Simulation summary

compound, symmetry, system, method, remark, result
RhAl, #221, "chromium on an aluminum site at an antiphase domain boundary lying on (110), with a shift of 1/2[1-11], after sliding sideways from the ideal structure", r²SCAN, -, "QTAIM charge of Cr in the site adjacent to the fault plane 0.88 e; shortest interatomic distance from Cr at the site adjacent to the fault plane (closest site) 2.53 angstrom; QTAIM charge of Cr at a site remote from the fault 0.90 e; Cr nearest-neighbour distance far from the fault plane 2.613 angstrom; defect relaxation volume away from the fault, in the bulk-like region 1.6 Å3"
single-atom Cr on a free-standing graphene monolayer with a 4-atom vacancy (central C + 3 first neighbours), -, where it lands, r²SCAN+rVV10, -, Cr Bader charge 1.14 e; closest Cr–C distance 1.93 angstrom
NiAl, Pm-3m, "Cr on Ni's site at the antiphase boundary on (110), with a shift of 1/2[1-11], after sliding sideways from the ideal structure", r²SCAN, -, "QTAIM charge of Cr in the site adjacent to the fault plane -0.32 e; shortest interatomic distance from Cr at the site adjacent to the fault plane (closest site) 2.539 angstrom; QTAIM charge of Cr at a site remote from the fault -0.34 e; Cr nearest-neighbour distance far from the fault plane 2.56 angstrom; defect relaxation volume away from the fault, in the bulk-like region 5.5 Å3"
Cr adatom on a free-standing 1T-TiS₂ monolayer containing a single top-layer S vacancy, -, where it lands from above, r²SCAN+rVV10, -, Cr Bader charge 0.88 e; μ_Cr (Hirshfeld) 4.21 μB; total spin magnetic moment 2 μB; closest Cr–S distance 2.29 angstrom; closest Cr–Ti distance 3.15 angstrom
Cr single atom + 2 V_Se2 (adjacent columns) in free-standing 1H-MoSe₂ monolayer, -, where it lands, r²SCAN+rVV10, -, Cr Bader charge 0.78 e; μ_Cr (Hirshfeld) 3.78 μB; total spin magnetic moment 4 μB; closest Cr–Se distance 2.54 angstrom; closest Cr–Mo distance 2.59 angstrom
Cr single atom on a free-standing 1H-TaS₂ monolayer with a single O-for-S substitution in the top S layer, -, where it lands from above, rev-vdW-DF2, -, Cr Bader charge 0.96 e; closest Cr–O distance 1.89 angstrom; closest Cr–S distance 2.22 angstrom; closest Cr–Ta distance 2.72 angstrom
Cr (single atom) / free-standing 1L h-BN with one V_B, -, where it lands, r²SCAN+rVV10, -, Cr Bader charge 1.46 e; μ_Cr (Hirshfeld) 2.80 μB; total spin magnetic moment 3 μB; closest Cr–N distance 1.82 angstrom
"isolated Cr atom on defective free-standing ML 1H-MoS₂ (one V_S, upper S sublayer)", -, where it lands from above, r²SCAN+rVV10, -, Cr Bader charge 0.74 e; μ_Cr (Hirshfeld) 4.12 μB; total spin magnetic moment 4 μB; closest Cr–Mo distance 2.71 angstrom
one Cr atom on a free-standing 1H-MoTe₂ monolayer with a top-bottom Te vacancy pair at the closest possible separation, -, where it lands, r²SCAN+rVV10, -, Cr Bader charge 0.62 e; μ_Cr (Hirshfeld) 4.19 μB; total spin magnetic moment 4 μB; closest Cr–Mo distance 2.74 angstrom
Ta, #229, Cr_Ta at the unstable stacking fault along the 1/2[11̄1] slip path on (110), r²SCAN, -, "QTAIM charge of Cr in the site adjacent to the fault plane -0.14 e; shortest interatomic distance from Cr at the site adjacent to the fault plane (closest site) 2.747 angstrom; QTAIM charge of Cr at a site remote from the fault -0.07 e; Cr nearest-neighbour distance far from the fault plane 2.833 angstrom; defect relaxation volume away from the fault, in the bulk-like region -4.1 Å3"
"isolated Cr atom on defective free-standing ML 1H-WSe₂ (one V_Se, upper Se sublayer)", -, where it lands from below, r²SCAN+rVV10, -, Cr Bader charge 0.73 e; μ_Cr (Hirshfeld) 4.61 μB; total spin magnetic moment 6 μB; closest Cr–Se distance 2.52 angstrom; closest Cr–W distance 3.20 angstrom
Ru, #194, Cr substituting for Ru at the I1 intrinsic stacking fault on (0001), r²SCAN, -, "QTAIM charge of Cr in the site adjacent to the fault plane 0.86 e; shortest interatomic distance from Cr at the site adjacent to the fault plane (closest site) 2.661 angstrom; QTAIM charge of Cr at a site remote from the fault 0.86 e; Cr nearest-neighbour distance far from the fault plane 2.621 angstrom; defect relaxation volume away from the fault, in the bulk-like region -1.0 Å3"
pristine Cu(111), -, "Cr atom (in C5CrO5; bonded to 5 C, and to 2 Cu of the surface) of reacted Cr(CO)6 (split into C5CrO5 (on Cu) and CO (on Cu)), coverage 1.14 per nm²", r²SCAN on r²SCAN+rVV10 geometries, other products may be lower, "ground-state partial charge on Cr from Bader analysis 1.12 e; QTAIM charge of Cr in the presence of the core hole, including the hole's charge 0.86 e; ΔN_Bader of the adsorbate (core-hole state minus ground state, overestimates charge transfer) 0.86"
Al₃Sc, #221, "chromium on the scandium sublattice at an SISF on (111), with a shift of 1/3[-1-12]", r²SCAN, -, "QTAIM charge of Cr in the site adjacent to the fault plane 0.16 e; shortest interatomic distance from Cr at the site adjacent to the fault plane (closest site) 2.773 angstrom; QTAIM charge of Cr at a site remote from the fault 0.21 e; Cr nearest-neighbour distance far from the fault plane 2.831 angstrom; defect relaxation volume away from the fault, in the bulk-like region -6.7 Å3"
Ge, #227, "chromium interstitial at an intrinsic-type stacking fault with (111) fault plane, charge +1", r²SCAN (VASP), -, Bader charge of Cr at the lowest-energy site in the fault 0.8 e; minimum Cr–Ge separation for the most stable site within the fault 2.692 angstrom; QTAIM charge of Cr at a site remote from the fault 0.7 e; smallest chromium–germanium separation well away from the fault 2.574 angstrom